Simulation summary

Task: estimate the r²SCAN ΔSCF on r²SCAN+rVV10 geometries result for an N atom (bonded to 3 C; one of 2 alike) of intact adsorbed 1,3-dimethylimidazol-2-ylidene on Cl–Si(100)(2×1) with one Si–Cl bond per dimer atom (θ = 0.85 nm⁻²) (remark: not checked against measurements; a bond of the surface opens).
Answer: initial-state part of the N 1s shift (relative to N bonded to 3 C in gaseous IMe) 2.89 eV

Task: estimate the r²SCAN ΔSCF on r²SCAN+rVV10 geometries result for an N atom (bonded to 2 C and Ta; N-C 1.44 Å, N-Ta 2.06 Å) of intact adsorbed Ta(NMe2)5 on bare TiN(100) (coverage 0.86 per nm²) (remark: not checked against measurements).
Answer: initial-state part of the N 1s shift (relative to N bonded to 2 C and Ta in gaseous Ta(NMe2)5, 1.45, 1.45 and 1.98 Å from its heavy neighbours, after adding the adsorbate-free surface's work function) -0.54 eV